{"compound": "Ni2SbTe2", "space_group": "P63/mmc", "method": "DFT-r2SCAN", "electrical resistivity at 300 K [μΩ·cm]": 31.0}
{"compound": "NaAg2", "space_group": "Fd-3m, cubic", "method": "DFT-r2SCAN", "electrical resistivity at 300 K [μΩ·cm]": 6.0}
{"compound": "BaIrAl2", "space_group": "Cmcm, orthorhombic", "method": "DFT-r2SCAN", "electrical resistivity at 300 K [μΩ·cm]": 30.0}
{"compound": "low-temperature covellite (copper(II) sulfide)", "method": "DFT-r2SCAN", "electrical resistivity at 300 K [μΩ·cm]": 31.0}
{"compound": "NaPt3B", "space_group": "P6/mmm, hexagonal", "method": "PBEsol + spin-orbit coupling", "electrical resistivity at 300 K [μΩ·cm]": 9.2}
{"compound": "ZrSn2", "space_group": "Fddd", "method": "PBEsol + spin-orbit coupling", "electrical resistivity at 300 K [μΩ·cm]": 16.0}
{"compound": "Y2MgCu2", "space_group": "P4/mbm", "method": "DFT-r2SCAN", "electrical resistivity at 300 K [μΩ·cm]": 46.0}
{"compound": "TiGeSb", "space_group": "P4/nmm, tetragonal", "method": "PBEsol + spin-orbit coupling", "electrical resistivity at 300 K [μΩ·cm]": 22.0}